r2SCAN predicts that F at the Σ7 (321)[-111] symmetric tilt grain boundary in fcc Rh (substituting for Rh 0.6 Å from the boundary plane, one solute atom per 0.81 nm²) (remark: this method missed its lab check) has a segregation energy from a substitutional site in bulk Rh (negative if bound) of -1.25 eV.